When a surface W atom (bonded to 10 W, and to Cl of the adsorbate; level with the adsorbate-free surface's top heavy atom; one of 4 alike) beside reacted TiCl4 (split into Cl2Ti (on W) and 2 × Cl (on W)) on pristine W(110) (coverage 0.88 per nm²) is calculated with r²SCAN+rVV10 (remark: other products may be lower), the shortest W–W bond is 2.68 angstrom, the longest W-W bond distance is 3.18 angstrom and the distance from surface W to the bonded Cl atom of the adsorbate is 2.49 angstrom.